Task: estimate the r2SCAN with a full core hole result for an O atom (neighbours Ga at 1.87 Å (which has 5 O), Ga at 1.97 Å (4 O), In at 2.03 Å (6 O); 3.56 Å from the defect) at an O vacancy (charge 0; the missing O was bonded to 4 Ga; nearest metals Ga at 1.9 Å, Ga at 1.9 Å, Ga at 2.4 Å, Ga at 2.8 Å and Ga at 3.1 Å) in amorphous InGaO_x (In/Ga = 1/5) (1 eV broadening, energy scale calibrated to ZnO's measured peak) (remark: such values missed their lab check; a learned potential made the glass; includes a lasting rearrangement of the glass).
Answer: photon energy at which the O K-edge absorption cross section first reaches 0.25 Mb 531.67 eV, O K-edge XAS centroid (528–548 eV) 538.94 eV, E_peak (O K-edge XAS, peak 1 of 3) 533.5 eV, O K-edge XAS peak position (peak 2 of 3) 535.5 eV and oxygen K-edge NEXAFS peak position (3rd peak out of 3) 541.1 eV